First-principles data

According to r2SCAN+U, NiNaO2 (Cc, monoclinic) has a current spin polarization along the optimal direction of 0.0 %, a maximum altermagnetic spin splitting of 0.00 eV, a mean altermagnetic band splitting of 0.000 eV and an energy of the lowest non-altermagnetic order relative to the lowest altermagnetic order of -0.7 meV per magnetic atom.
According to r2SCAN+U, GaMnLiF6 (P4_2nm, tetragonal) has a current spin polarization along the optimal direction of 0.0 %, a maximum altermagnetic spin splitting of 0.00 eV, a mean altermagnetic band splitting of 0.000 eV and an energy of the lowest non-altermagnetic order relative to the lowest altermagnetic order of -0.3 meV per magnetic atom.